Calculated properties

Q: What does r2SCAN+rVV10 give for the reaction Zr(CF3COO)3* + CF3COOH(g) → Zr(CF3COO)4* + H* (on O) at a top Zr atom (originally bonded to 6 O) on clean m-ZrO2(-111) (1.33 nm² cell) (remark: not checked against measurements; a state may be metastable)?
A: The reaction energy of the ligand uptake step is -1.26 eV.